Computed values

Sr2FeRuO6 (I4/m) / DFT (r2SCAN) / net magnetic moment μ: 0.00 μ_B/atom